First-principles data

Calculations on the reaction Hf(MeCp)2Me(OMe) → Hf(MeCp)2(OMe)* + Me* (Hf(MeCp)2Me(OMe) = methoxo(methyl)bis(methylcyclopentadienyl)hafnium) on clean, unfunctionalized surface of amorphous Al2O3 (surface cell area 1.11 nm², p = 10 Pa) with transition-state theory on rev-vdW-DF2//r2SCAN+rVV10 (remark: this method missed its lab check on sticking probabilities; no saddle was found; one patch of a glass that a learned potential made; the adsorbed molecule has a nearly broken bond) yield a log10 of the forward rate per site in s⁻¹ at 250 °C, ignoring the reverse reaction of 4.1.